Calculated properties

Q: What does PET-MAD-S 1.6 (machine-learned potential) give for SrSb$_2$ (#11)?
A: The formation enthalpy is -0.82 eV per atom.

Q: What does HLE16 give for the (10$\bar{1}$0) surface plane of PuRb$_2$Cl$_6$ (#164) (slab thickness = 6.3 Å)?
A: The valence band maximum below the vacuum level is 7.51 eV.

Q: What does PBEsol give for the (0 0 1) surface plane of Cu$_5$Co$_2$ (#12) (slab thickness = 7.6 Å)?
A: The WF is 4.65 eV.

Task: estimate the r²SCAN+rVV10 result for the (1 1 0) surface plane of IrRuMnGe (#216) (slab thickness = 8.5 Å).
Answer: surface energy per unit area 2.18 J/m²

Task: estimate the HSE06 result for the (10$\bar{1}$0) surface plane of Al$_2$Fe$_3$Ge (#194) (slab thickness = 12.6 Å).
Answer: calculated band gap E$_g$ 0.00 eV

Task: estimate the r2SCAN result for the (1 0 1) surface plane of PdSe (#131) (slab thickness = 9.5 Å) (remark: doubtful: the gap is so narrow that the bands may be crossed or inverted).
Answer: calculated smallest valence-to-conduction band gap at the same k-point 0.358 eV

Q: What does PBEsol give for In$_2$FeS$_4$ (#121)?
A: The density of states within about 0.4 eV of the Fermi energy is 0.333 states/eV per atom, the spin polarization ratio near the Fermi energy is -97.42 % and the largest atomic spin magnetic moment is 3.118 μ_B.

Task: estimate the PBEsol+SOC result for a neutral Ge-on-Se antisite (site 1 of 4) in KLaGeSe4 (P21) (28-atom cell).
Answer: net magnetic moment of the simulation cell (spin only) 1.993 μ_B, largest atomic spin magnetic moment 0.517 μ_B and maximum magnitude of the site-projected orbital moment 0.009 μ_B

Q: What does r2SCAN give for the (11-20) surface of V2SnO6 (P-31m) (9.7 Å film) (remark: doubtful: the run may have ended in a false, metastable or unconverged electronic or spin state)?
A: The valence band maximum below the vacuum level is 5.90 eV.

Q: What does r2SCAN give for ZnMgS$_2$ (#26)?
A: The average volume per atom is 21.1 Å³ per atom.

Q: What does rev-vdW-DF2 give for BeSe (#164)?
A: The hole effective mass m$_h$* harmonically averaged over directions is 0.471 m_e, the G$_H$ is 20.67 GPa, the modulus of elasticity (Hill average) is 52.09 GPa, the C11 is 135.3 GPa, the C12 is 35.82 GPa and the C13 is 5.19 GPa.

Q: What does PBEsol give for AgAuSnTiTe4 (C2)?
A: The mixing energy relative to Ag$_2$SnTiTe$_4$ and Au$_2$SnTiTe$_4$ in the Fmm2 structure is 1.179 meV per atom.

Task: estimate the r2SCAN result for the (1 0 0) surface plane of Al$_2$InNP$_2$ (#44) (slab thickness = 3.8 Å).
Answer: valence band maximum below the vacuum level 6.05 eV

Task: estimate the PET-MAD-S 1.6 (machine-learned potential) result for a neutral As vacancy (site 1 of 3) in In4Al2P3As3 (R3) (24-atom cell, from the pure elements).
Answer: E$_{form}$ 1.90 eV

Q: What does r²SCAN+D3(BJ)-ATM give for the (1 0 0) surface plane of Ga$_2$AuPt$_2$ (#127) (slab thickness = 14.8 Å)?
A: The surface energy per unit area is 1.50 J/m².

Task: estimate the PBEsol result for the neutral point defect As$_\text{Te}$ in IrAsTe (#14) (supercell size: 24 atoms, reference: pure elements).
Answer: E$_{form}$ 0.40 eV

Task: estimate the HSE06 result for the (100) surface of HfVGe (P4/nmm) (3.7 Å film).
Answer: WF 3.87 eV

Task: estimate the HSEsol result for Sn$_5$Co$_2$LuLa$_3$ (#8).
Answer: average volume per atom 24.2 Å³ per atom

Q: What does PET-OMAD-S (machine-learned potential) give for Hf$_2$TeSe$_7$ (#6)?
A: The v$_t$ (polycrystal) is 2.188 km/s and the Debye temperature Θ$_D$ from the average sound velocity is 247.1 K.

Q: What does r2SCAN give for RuLiO$_3$ (#11)?
A: The minimum distance between any two atoms is 1.800 Å.

Q: What does PBEsol give for Cu$_2$GeS$_3$ (#36)?
A: The lowest zone-centre optic mode frequency (negative when imaginary) is 61.90 1/cm.

Q: What does DD-PBE0 give for the point defect Co$_\text{Cu}$ in chalcopyrite CuBS$_2$ (site fraction 1/8)?
A: The net magnetic moment of the simulation cell (spin only) is 2 μ_B and the largest atomic spin magnetic moment is 1.737 μ_B.

Q: What does HISS give for the neutral point defect V$_\text{Ti}$ in Ti$_4$HfN$_4$ (#87) (36-site supercell)?
A: The density of states within about 0.4 eV of the Fermi energy is 0.294 states/eV per atom.

Q: What does r²SCAN+D3(BJ)-ATM give for the (0 0 1) surface plane of AlCu$_2$ (#141) (slab thickness = 16.7 Å)?
A: The surface energy per unit area is 1.86 J/m².